DFT results

| Crystal | Space group | System | Theory | Remark | Result |
|---|---|---|---|---|---|
| SrTa2O6 | P4/mmm | neutral Sr interstitial, 36-atom cell | TPSS | doubtful | total spin moment ms of the cell 0.209 μ_B; highest spin magnetic moment among all atomic sites 0.020 μ_B |
| MoSi2-type Cr₂Al | - | Zr incorporated on the Al sublattice (Zr_Al), 1 out of 9 | MN15-L | - | mean density of states in a window of roughly ±0.4 eV centred on EF 0.706 states/eV per atom |
| Mn1 Sn2 Te4 | C2/m, monoclinic | (100) facet, 13.5 Å slab | r2SCAN | - | E_vac − EF 4.6 eV |
| In1 Mg3 Zn2 | - | (110) surface slab, thickness ≈ 9 Å, indices referred to the ordered cell, Ag substituted for the outermost Mg | SG4 | doubtful | mean density of states in a window of roughly ±0.2 eV centred on EF 0.424 states/eV per atom |
| ordered Ge₀.₅Si₀.₅O₂ | P222₁, orthorhombic | neutral vacant O site (Va_O) (next to 1 Ge and 1 Si), 24-atom host supercell, chemical potentials taken from the elemental phases | SCAN | doubtful: it includes the strain energy of another functional's geometry | formation energy E_f 4.2 eV |
| Ca2 Mn2 N1 P2 | C2/m, monoclinic | (010) facet, 5.5 Å slab | r2SCAN | - | net spin moment 0.7 μB per atom |
| IrAsTe | P213 | (001) surface, 6.2 Å film | PBEsol | - | ionization energy 4.9 eV |
| double perovskite MgLa₂PtO₆ | - | Cu incorporated on the Mg sublattice (Cu_Mg), 1 out of 4 | MACE-MPA-0+D3(BJ) (machine-learned potential) | - | substitution energy 4.8 eV |
| Ba1 Cd1 O1 S1 | P6₃mc, hexagonal | - | SevenNet-0 (machine-learned potential) | - | bulk modulus B 52 GPa |
| As8 Mo1 Nb2 Ta1 | Pm, monoclinic | - | LDA | doubtful: it includes the strain energy of another functional's geometry | excess enthalpy over a mechanical mixture of P2/m TaNbAs₄ and P2/m NbMoAs₄ 7.264 meV atom⁻¹ |
| Mg1 Rh2 Si1 | Fm3̄m, cubic | (110) facet, 6.3 Å slab | r2SCAN+D3(BJ) | - | surface formation energy 1.9 J/m^2 |
| Ni3 W1 | Pm3̄n, cubic | - | AM05 | doubtful: it includes the strain energy of another functional's geometry | formation energy -0.1 eV/atom |
| chalcopyrite AgAlTe₂ | - | Sn incorporated on the Te sublattice (Sn_Te), 1 out of 16 | r2SCAN | - | c lattice constant 12.08 Å; mean dopant-site bond length (CN = 4) 2.675 Å; atomic volume change ΔΩ/Ω0 -0.572 % |
| As3 Sc4 Te3 Y2 | P1̄, triclinic | - | WC | doubtful: it includes the strain energy of another functional's geometry | formation energy -1.5 eV/atom |
| Al1 Cd1 Sb1 Se1 | R3m, rhombohedral | (112̄0) facet, 15.2 Å slab | HSE12s | - | ionization energy 5.5 eV |
| Ti2Fe3Ge2 | R3m | Pt substituting for Fe (site 2 of 3), 1 in 12 | r2SCAN | doubtful | a-axis length 4.094 Å; c lattice constant 19.74 Å; mean dopant-site bond length (CN = 11) 2.677 Å; atomic volume change ΔΩ/Ω0 1.831 % |